Calculations on Ta2V4Zn3N3 in C2/c with DFT-r2SCAN yield a ρλ product along the least favorable axis of 41.2 ×10⁻¹⁶ Ω m². With r2SCAN+rVV10, we obtain for orthorhombic Ba2Au5Bi3 in Ibam a ρλ product along the least favorable axis of 76.0 ×10⁻¹⁶ Ω m². With DFT-r2SCAN, we obtain for monoclinic Ca6Au3Ge5 in Cm a ρλ product along the least favorable axis of 185 ×10⁻¹⁶ Ω m². With DFT-r2SCAN, we obtain for Sc2Ir2Zn in Immm a ρλ product along the least favorable axis of 22.7 ×10⁻¹⁶ Ω m². With DFT-r2SCAN, we obtain for NiCr11S16 in C2/m a ρλ product along the least favorable axis of 241 ×10⁻¹⁶ Ω m² and a charge-current spin polarization P_j of 100 %. Calculations on rhombohedral BaIr2Cu in R3m with DFT-r2SCAN yield a ρλ product along the least favorable axis of 167 ×10⁻¹⁶ Ω m² and a charge-current spin polarization P_j of 11 %. With DFT-r2SCAN, we obtain for orthorhombic Cr8P5 in Amm2 a ρλ product along the least favorable axis of 112 ×10⁻¹⁶ Ω m². Calculations on tetragonal La4Sn2O in I4/mmm with DFT-r2SCAN yield a ρλ product along the least favorable axis of 42.3 ×10⁻¹⁶ Ω m² and a charge-current spin polarization P_j of 39 %. Calculations on FeRuSi2 in P4/mmm with DFT-r2SCAN yield a ρλ product along the least favorable axis of 21.4 ×10⁻¹⁶ Ω m². With DFT-r2SCAN, we obtain for Ta3Nb2Fe2 in I4/mmm a ρλ product along the least favorable axis of 24.9 ×10⁻¹⁶ Ω m². With DFT-r2SCAN, we obtain for hexagonal Hf3Zr3CuSb2 in P-62m a ρλ product along the least favorable axis of 41.6 ×10⁻¹⁶ Ω m². With DFT-r2SCAN, we obtain for hexagonal Ti6IrTe2 in P-62m a ρλ product along the least favorable axis of 46.3 ×10⁻¹⁶ Ω m². With DFT-r2SCAN, we obtain for tetragonal SrAg6Al2 in P4/mmm a ρλ product along the least favorable axis of 18.9 ×10⁻¹⁶ Ω m². With DFT-r2SCAN, we obtain for monoclinic Y2Pd2Ag3 in C2/m a ρλ product along the least favorable axis of 25.0 ×10⁻¹⁶ Ω m². Calculations on Hf5Ga3S in P63/mcm with DFT-r2SCAN yield a ρλ product along the least favorable axis of 28.3 ×10⁻¹⁶ Ω m². Calculations on rhombohedral TaW2Se4S2 in R3m with r2SCAN+rVV10 yield a ρλ product along the least favorable axis of 887 ×10⁻¹⁶ Ω m² and a charge-current spin polarization P_j of 7 %. With r2SCAN+rVV10, we obtain for LaZrBi3 in Pbcm a ρλ product along the least favorable axis of 164 ×10⁻¹⁶ Ω m². With DFT-r2SCAN, we obtain for Tm2CoGe2 in C2/m a ρλ product along the least favorable axis of 54.9 ×10⁻¹⁶ Ω m². Calculations on orthorhombic La6Mg5Bi in Cmmm with DFT-r2SCAN yield a ρλ product along the least favorable axis of 39.1 ×10⁻¹⁶ Ω m². With DFT-r2SCAN, we obtain for monoclinic Co2Ni2Pt3 in C2/m a ρλ product along the least favorable axis of 12.2 ×10⁻¹⁶ Ω m² and a charge-current spin polarization P_j of 49 %. Calculations on Sr2Rh2Ge in Fdd2 with DFT-r2SCAN yield a ρλ product along the least favorable axis of 51.8 ×10⁻¹⁶ Ω m². With DFT-r2SCAN, we obtain for tetragonal ScMgZrPd in P4mm a ρλ product along the least favorable axis of 14.9 ×10⁻¹⁶ Ω m². Calculations on orthorhombic Sc6CoGa5 in Cmmm with DFT-r2SCAN yield a ρλ product along the least favorable axis of 28.8 ×10⁻¹⁶ Ω m² and a charge-current spin polarization P_j of 20 %. With DFT-r2SCAN, we obtain for tetragonal Sc5Zn4Al in P4/mmm a ρλ product along the least favorable axis of 19.9 ×10⁻¹⁶ Ω m².